{"compound": "fluorite-type NiSi₂", "system": "(001)-plane biaxial strain: +0.75%", "method": "WC", "minimum optical phonon frequency ω_min at the Γ point (imaginary modes negative) [cm-1]": 307.4}
{"compound": "Ca2Pd2InSn3", "space_group": "Cm", "method": "r2SCAN meta-GGA", "mean atomic volume [Å³ per atom]": 23.0}
{"compound": "CoFe₂Mn₃Ni₂", "space_group": "R3m, #160", "system": "in the unit cell of Fe₂CoPd₃Ni₂", "method": "r2SCAN meta-GGA", "density of states N(E) averaged over approximately EF ± 0.2 eV [states/eV per atom]": 0.766, "spin polarization P close to the Fermi level [%]": -59.81, "highest spin magnetic moment among all atomic sites [μ_B]": 3.758}
{"compound": "δ-Ga₃Ni₅", "method": "r2SCAN meta-GGA", "formation energy [eV atom⁻¹]": -0.36}